Simulation summary

With r2SCAN, we obtain for Sn incorporated on the Si sublattice in low quartz (silica) a distance from the Sn atom to its nearest neighbour, O (charge -2) of 2.08 Å and a displacement of the Sn atom from the lattice site (charge -2) of 0.60 Å.

Calculations on antisite disorder in OsAl (space group Pm-3m) (long-range order parameter 0.75, where 1 is ordered and 0 random) with LDA on PBEsol geometries (remark: run without spin, though such a defect may be magnetic) yield a density of states at the Fermi level of 0.57 states/(eV atom) and an energy above the perfect crystal of 0.114 eV/atom.

With HSE06 on r2SCAN geometries, we obtain for a Zn atom (bonded to 4 O at 1.97 to 2.10 Å) in amorphous In-Ga-Zn oxide (In:Ga:Zn = 1:1:4) (defect-free, quenched sample 2) (remark: such values missed their lab check; a learned potential made the glass) a quadrupole coupling C_Q of ⁶⁷Zn of 20.3 MHz.

Calculations on Hf0.5Zr0.5O2:La (12.5 cat%) in the monoclinic P21/c phase with compensating V_O on 3.12% of sites (stress-free, one quasi-random Hf14Zr14La4O62 cell) with r2SCAN yield a mean static permittivity (at fixed strain) of 20.2, a lowest principal static permittivity (at fixed strain) of 17.4, a middle principal static permittivity (at fixed strain) of 20.7 and a highest principal static permittivity (at fixed strain) of 22.5.

With ωB97M-V//r2SCAN+rVV10, we obtain for H2S adsorbed on the clean m-HfO2(001) surface (coverage 0.95 per nm², intact) (remark: not checked against measurements; the surface is metastable, as it has a lower form; at best metastable, as a reacted form is lower in r2SCAN+rVV10) an adsorption energy (negative if bound) of -1.00 eV.

Calculations on a surface N atom (bonded to H and 2 Si, and to Hf of the adsorbate; donating an H bond to N; 2.1 Å below the adsorbate-free surface's top heavy atom) beside the adsorbed product of the step N-H* + Hf(NMe2)4 → N-Hf(NMe2)3* + HNMe2 on amorphous Si3N4 with NH2 and NH surface densities of 4.3 and 4.3 nm⁻², respectively (coverage 0.86 per nm²) with PBEsol ΔSCF on r2SCAN+rVV10 geometries (remark: its lab check passed, but had no case like this; one small patch, and a learned potential made the glass; the surface is metastable, as it has a lower form; the product may have lower forms) yield a core-level N 1s binding energy (from the vacuum level of the adsorbate-free surface, calibrated to one measured line) of 402.19 eV and a core-level N 1s binding-energy shift (relative to the substrate's own line) of 1.02 eV.

Calculations on an O atom (bonded to 3 In; 2.73 Å from the defect) at an O vacancy holding two H (charge +2; as one H on metal and a hydroxyl; the missing O was bonded to 4 In; nearest metals In at 1.9 Å, In at 2.2 Å, In at 2.3 Å, In at 2.5 Å and In at 3.7 Å) in non-crystalline In2O3 with r2SCAN (remark: such values missed their lab check; a learned potential made the glass) yield a quadrupole coupling C_Q of ¹⁷O of 4.43 MHz and a field-gradient asymmetry η of 0.24.

Calculations on I transfer from adsorbed TiI2 to the Si/Ti-terminated C54-TiSi2(131) surface (unit cell with a < b < c) to give TiI* and I* with harmonic transition-state theory on r2SCAN+rVV10//rev-vdW-DF2 (remark: the same calculation in rev-vdW-DF2 missed its lab check on barriers) yield a log10 of the forward rate constant in s⁻¹ (200 °C) of 3.7, a log10 of the forward rate constant in s⁻¹ (300 °C) of 5.2, a log10 of the forward rate constant in s⁻¹ (400 °C) of 6.3 and a log10 of the backward rate constant in s⁻¹ (300 °C, per site at unit coverages) of 11.1.

Calculations on gaseous PtO(OH) (name: hydroxooxoplatinum) with binary-encounter-Bethe (BEB) theory on Hartree-Fock orbitals with an ωB97M-V threshold (remark: not checked against measurements; its ionization threshold is unsure; Hartree-Fock's electronic state may differ from DFT's) yield a total electron-impact ionization cross section at 12 eV of 0.104 Å², a total electron-impact ionization cross section at 15 eV of 0.730 Å², a total electron-impact ionization cross section at 20 eV of 2.29 Å², a total electron-impact ionization cross section at 30 eV of 4.83 Å², a total electron-impact ionization cross section at 50 eV of 7.16 Å² and a total electron-impact ionization cross section at 70 eV of 7.92 Å².

With LDA, we obtain for Hf0.5Zr0.5O2, polar orthorhombic phase (Pca21) ((101) film at +2% biaxial strain, one quasi-random Hf16Zr16O64 cell, single domain, axis 1 the long one and 3 along the polarization as counted from fluorite) (remark: not checked against measurements) an elastic constant C11 of 366 GPa, an elastic constant C22 of 407 GPa, an elastic constant C33 of 383 GPa, an elastic constant C23 of 128 GPa, an elastic constant C13 of 111 GPa and an elastic constant C12 of 133 GPa.

With r2SCAN with HSE06 band edges, we obtain for interstitial Cr in tetragonal BaTiO3 (space group P4mm) (remark: the perfect host is probably unstable at 0 K; a lower state may be missing) a zero phonon line (electron capture at charge +3) of 1.75 eV, a relaxation energy (electron capture at charge +3) of 0.89 eV, a mean phonon energy (electron capture at charge +3) of 76 meV, a lower bound on the Huang Rhys factor (electron capture at charge +3) of 11.7, a classical barrier to nonradiative capture (electron capture at charge +3) of 0.21 eV and an emission width at 300 K (electron capture at charge +3) of 0.64 eV.

Calculations on Mg incorporated on the Ga sublattice in β-gallium oxide (charge 0, spin 1/2, on the Ga site with 6 O at a mean 2.00 Å, about C1 symmetry, nucleus: O with 3 Ga at 1.84 to 1.96 Å, 3.05 Å from the atom with the most spin) with r2SCAN on HSE06 geometries yield a quadrupole coupling eQVzz/h of ¹⁷O of 4.29 MHz and a net spin on the atom (in its Voronoi cell) of 0.037 electrons.

Calculations on the aqueous cleavage of the Si-H bond of Si(SiH3)3-H (a cluster model of silicon) by water (helped by F⁻) (3 further explicit waters, etchant at 1 mol/L, associative path) with ωB97M-V/SMD//B3LYP-D4 (remark: this method missed its lab check) yield a Gibbs energy barrier at 25 °C (largest rise from the reactants or any minimum reached first) of 130.6 kJ/mol, a log10 of the Eyring rate per bond in s⁻¹ (25 °C, 1 mol/L of etchant) of -10.1 and a log10 of the second-order Eyring rate constant per bond in L mol⁻¹ s⁻¹ (25 °C, dilute limit) of -10.1.

Calculations on AsH3 adsorbed on Si(111), with one CH3 on each top Si atom (coverage 0.87 per nm², intact) with ωB97M-V//r2SCAN+rVV10 (remark: not checked against measurements) yield an adsorption energy (negative if bound) of -0.17 eV.

With harmonic transition-state theory on r2SCAN+rVV10//rev-vdW-DF2, we obtain for the reaction RhO(chd)* → Rh(chd)* + O* on Rh(211) (chd: 1,3-cyclohexadiene) (remark: the same calculation in rev-vdW-DF2 missed its lab check on barriers; the slab's lower magnetic state isn't used) a log10 of the forward rate constant in s⁻¹ (200 °C) of 11.5, a log10 of the forward rate constant in s⁻¹ (300 °C) of 11.7, a log10 of the forward rate constant in s⁻¹ (400 °C) of 11.9 and a log10 of the backward rate constant in s⁻¹ (300 °C, per site at unit coverages) of 8.3.

With r2SCAN+rVV10, we obtain for SiH2I2 on bare alpha-Al2O3(0001) (coverage 0.73 per nm², reacted: split into SiH (on O), H (on Al) and 2 × I (on Al), 1 Si-H and 2 I-Si bonds opened) (remark: not checked against measurements; other products may be lower) a reactive adsorption energy from the gas (negative if exothermic) of -5.33 eV.

Calculations on a supported W_4 cluster on bare ZrN(100) (unreacted with the surface) with PBEsol (remark: the same calculation in r2SCAN+rVV10 missed its lab check) yield an energy of the heaped or upright form less the flat-lying form of 2.41 eV.

Calculations on the selenium–indium neutral-atom pair in isolation (lowest electronic state found, classical scattering by the repulsive part of the potential, by centre-of-mass energy) with scalar-relativistic MP2 (remark: not checked against measurements) yield a momentum-transfer cross section (at 100 eV) of 4.66 Å², a momentum-transfer cross section (at 300 eV) of 3.01 Å², a momentum-transfer cross section (at 1000 eV) of 1.70 Å² and a momentum-transfer cross section (at 3000 eV) of 0.883 Å².

Calculations on the first intermediate in the aqueous oxidation of the Ga-P bond of Ga(OH)2(H2O)-PH2 (a cluster model of GaP) by Br2 (3 further explicit waters, etchant at 1 mol/L, multistep oxidation; at this point: with the bond whole and no new group other than water on the metal after the oxidant has split) with B3LYP-D4/C-PCM yield a Ga-P distance (bond to the leaving group) of 2.470 Å.

With r2SCAN+rVV10, we obtain for wurtzite Zn0.67Mg0.33O with Y on 12.5% of the cation sites and compensating vacancies on 6.25% of the cation sites (stress-free, one quasi-random Zn23Mg16Y6O48 cell) a mean Born effective charge of Zn (perpendicular to c) of 2.00 e, a mean Born effective charge of Zn (along c) of 2.02 e, a mean Born effective charge of Mg (perpendicular to c) of 1.88 e, a mean Born effective charge of Mg (along c) of 2.04 e, a mean Born effective charge of Y (perpendicular to c) of 3.45 e and a mean Born effective charge of Y (along c) of 3.58 e.

With LAK on r2SCAN geometries, we obtain for an O atom (bonded to 1 In and 2 Ga; 3.33 Å from the defect) at interstitial H (charge -1; as H on metal; nearest metals In at 1.8 Å, Ga at 2.7 Å, Ga at 2.7 Å, Zn at 2.8 Å and Zn at 2.9 Å) in amorphous In-Ga-Zn-O (In:Ga:Zn = 1:3:2) (remark: such values missed their lab check; a learned potential made the glass; usually not the lowest form at this charge) a quadrupole coupling C_Q of ¹⁷O of 4.45 MHz.

With LAK on r2SCAN geometries, we obtain for an In atom (bonded to 6 O; 3.93 Å from the defect) at interstitial H (charge +1; as a hydroxyl; nearest metals Zn at 2.4 Å, Zn at 2.5 Å, In at 2.6 Å, In at 2.7 Å and In at 2.9 Å) in amorphous In-Zn oxide (In:Zn = 2:1) (remark: such values missed their lab check, which had only other elements; a learned potential made the glass) a quadrupole coupling C_Q of ¹¹⁵In of -210 MHz.

Calculations on an O atom (bonded to 2 In and 2 Ga; 3.16 Å from the defect) at interstitial H (charge -1; as a hydroxyl; nearest metals Ga at 2.4 Å, Ga at 2.5 Å, Zn at 2.5 Å, Ga at 2.6 Å and In at 2.7 Å) in a-InGaZnO4 (cooling rate 3 K/ps) with LAK on r2SCAN geometries (remark: such values missed their lab check; a learned potential made the glass; metals trap two of the electrons, and in HSE06 such forms are almost never as stable as charge +1; includes a lasting rearrangement of the glass) yield a quadrupole coupling C_Q of ¹⁷O of 3.25 MHz.

Calculations on interstitial molecular O2 in amorphous gallium zinc oxide (Ga:Zn = 1:5) (at a site beside a void where it rests at charge 0 as a triplet O2 molecule, with O bonded to no metal, and O bonded to Zn at 2.38 Å, Fermi level at the conduction band minimum, against O2 gas) with HSE06 (remark: a learned potential made the glass; not checked against measurements, and a related check on crystals missed; without dispersion; one site in one model; includes a lasting rearrangement of the glass) yield a formation energy (charge -2) of -1.36 eV.